Simulation summary

OH-terminated amorphous HfO₂ (6.7 OH nm⁻²), reaction ZnEt2 → ZnEt* + Et* (ZnEt2 = diethylzinc), 1.19 nm² surface unit cell | optB88-vdW//r²SCAN+rVV10 (remark: r2SCAN+rVV10 missed its lab check on barriers; one patch of a glass that a learned potential made) | activation barrier (from the adsorbed state) 0.73 eV | transition-state energy (relative to the separated reactants) -0.28 eV
bare (100) face of TiN, reaction C2H5* + H2 → C2H6 + H* at a full inhibitor layer of iodoethane (bound by EtI → C2H5* + I*; 1.7 per nm²), surface cell area 1.78 nm², p = 10 Pa | transition-state theory on rev-vdW-DF2//r²SCAN+rVV10 (remark: r2SCAN+rVV10 missed its lab check on layers' densities and losses; the loss may only thin the layer) | log10 of the net rate per site in s⁻¹, ignoring competing reactions (150 °C) -3.4 | log10 of the net rate per site in s⁻¹, ignoring competing reactions (250 °C) -2.4 | log10 of the net rate per site in s⁻¹, ignoring competing reactions (350 °C) -1.6 | log10 of the net rate per site in s⁻¹, ignoring competing reactions (450 °C) -1.1